We ran r2SCAN on the (11-1) surface of Nb2VC2 (C2/c) and found that its workfunction is 3.60 eV. When Ag7PbCr8Zr8S32 (Fmm2, #42) is calculated with r2SCAN (remark: the magnetic order is undecided), the net spin moment is 0.01 μ_B/atom. We ran r2SCAN, against HSE06's band edges on Li at an interstitial site in CaZnSi3O8 (P-1, #2) and found that its donor level below the CBM is 1.25 eV and its depth of the defect's deepest level from the nearer band edge is 1.25 eV. We ran r2SCAN+U on LuV2O6 (P-1, #2) and found that its largest site-resolved magnetic moment is 0.70 Bohr magnetons and its saturation magnetisation μ_0M_s is 0.00 T. When CeCu2In (Fm-3m) (compare: mixture) is calculated with PBEsol against the same mixture relaxed again, the PBEsol energy relative to the mixture of competing phases is 7 meV per atom. We ran r2SCAN+rVV10 on the (10-10) face of La3CuSiS7 (P63, #173) and found that its VBM depth below vacuum is 5.59 eV. When ZnBeSe2 (I-42d) is calculated with B3LYP, the net spin moment is 0.00 μ_B/atom. We ran r2SCAN on ordered IrSn0.0625Si0.9375 (Cm, #8) and found that its shear modulus μ is 90 GPa and its elastic modulus is 237 GPa.